First-principles data

r2SCANh predicts that Ga$_{16}$Sn$_{7}$RuO$_{40}$ (space group #1) has a density of 5.89 g/cm³.